Computed values

ScAlO₃ [No. 15] was studied in GGA-PBEsol (remark: doubtful: it includes the strain energy of another functional's geometry), where its energy relative to the R-3c structure equals -0.10 meV/atom.